First-principles data

r2SCAN on r2SCAN+rVV10 geometries run on OH-terminated α-cristobalite SiO2(101) bearing 4.9 single Si–OH groups per square nanometer, C atom (in C3H7O2Si; bonded to 3 H and Si; one of 2 alike) of the adsorbed product of the step O-SiMe2(NMe2)* + HCOOH → O-SiMe2(O2CH)* + HNMe2 (earlier: SiMe2(NMe2)2 binds at O-H and loses NMe2 as HNMe2), coverage 0.61 per nm² (remark: the product may have lower forms) finished: initial-state Bader charge of C (no core hole) = -0.83 e, final-state Bader charge of C, including the core-hole charge = -1.44 e, adsorbate Bader electron gain in the core-hole state (overstates charge transfer) = 0.08, max–min spread in initial-state C 1s chemical shifts among like atoms = 0.11 eV
r2SCAN on r2SCAN+rVV10 geometries run on Ru(0001) (clean surface), C atom (bonded to 3 H and C; one of 2 alike) of intact adsorbed SiMe3(NEt2), coverage 0.99 per nm² (remark: the hole is probably overscreened in this small cell; a charge-transfer final state, so the main line may lie higher) finished: final-state Bader charge of C, including the core-hole charge = -1.09 e, adsorbate Bader electron gain in the core-hole state (overstates charge transfer) = 0.45